First-principles data

* aqueous conversion of [Co(C5H7NO4)(H2O)3] (octahedral, quartet, ligand bound by 1 amine N and 2 carboxyl O) to [Co(C5H7NO4)(H2O)5] (octahedral, quartet, ligand bound by 1 carboxyl O), balanced by liquid water; ligand, in any protonation state: L-glutamate: r2SCAN-D4/SMD//B3LYP-D4 with no outer waters (remark: not checked against measurements) standard Gibbs energy change at 25 °C 27.8 kJ/mol
* otherwise clean Ge(111)2×2 with adatoms, reaction Cl* + H* → HCl(g) (recombinative desorption) at an adatom and the nearest rest atom (Ge-Cl and Sn-H), 1.66 nm² supercell: r2SCAN+rVV10 (remark: not checked against measurements) reaction energy (to the separated products) 1.04 eV, reaction energy (to the adsorbed products, before desorption) 0.81 eV, desorption energy of the gaseous product 0.23 eV